First-principles data

| Crystal | Symmetry | Case | Method | Shortest Ti–Ti distance [angstrom] | d_min(Ti–Al) [angstrom] | d_min(Ti–Ni) [angstrom] | Shortest Al–Al distance [angstrom] | d_min(Al–Ni) [angstrom] | Shortest Ni–Ni distance [angstrom] |
|---|---|---|---|---|---|---|---|---|---|
| NiAl | Pm-3m | randomly placed Ti atoms on Al sites, 11.8 per 100 lattice sites, or 24% of the Al sites | PBEsol | 2.87 | 2.83 | 2.45 | 2.82 | 2.45 | 2.77 |